Calculated properties

DD-PBE0 on HSE06 geometries gives the N_{i}–Sb_{Si} center in diamond cubic silicon (charge +1, spin 1/2, about Cs symmetry, nucleus: Si with 4 Si at 2.36 to 2.37 Å, 9.54 Å from the atom with the most spin) (remark: sensitive to the k-mesh; the isotropic part lacks core polarization) a ²⁹Si isotropic hyperfine coupling constant of -9.60 MHz and an axial spin-dipolar term b of the ²⁹Si A-tensor (A∥ = a_iso + 2b) of -1.19 MHz.
HSE06 gives the V_{C}–Ti_{Si} center in 4H-silicon carbide (4H polytype, charge +1, spin 1/2, on the hexagonal site of C and the quasi-cubic site of Si, about Cs symmetry, nucleus: Si with 4 C at 1.88 to 1.93 Å, 4.79 Å from the atom with the most spin) (remark: the isotropic part lacks core polarization) a ²⁹Si isotropic hyperfine coupling constant of -21.3 MHz and an axial spin-dipolar term b of the ²⁹Si A-tensor (A∥ = a_iso + 2b) of -3.19 MHz.
r²SCAN on HSE06 geometries gives the Si_{N} defect in beta-silicon nitride (charge +2, spin 1/2, on the N site with 3 Si at a mean 1.73 Å, about C1 symmetry, nucleus: Si with 4 N at 1.71 to 1.87 Å, 2.91 Å from the atom with the most spin) (remark: the isotropic part lacks core polarization) a ²⁹Si isotropic hyperfine coupling constant of -11.2 MHz and an axial spin-dipolar term b of the ²⁹Si A-tensor (A∥ = a_iso + 2b) of -1.01 MHz.
r²SCAN on HSE06 geometries gives the H_{i}–N_{O} center in quartz (silicon dioxide) (P3_221, #154) (charge -1, spin 1/2, about C1 symmetry, nucleus: Si with 4 O at 1.59 to 1.62 Å, 3.85 Å from the atom with the most spin) (remark: this charge is never the stable one; the isotropic part lacks core polarization) a ²⁹Si isotropic hyperfine coupling constant of -56.1 MHz and an axial spin-dipolar term b of the ²⁹Si A-tensor (A∥ = a_iso + 2b) of -2.12 MHz.